Simulation summary

spin-polarised G0W0 from r²SCAN predicts that triclinic Cr2O2(TeO3) (P-1, no. 2) (start: r²SCAN) has a lowest empty d level relative to the conduction band minimum (G0W0 on top of r²SCAN) of 0.00 eV.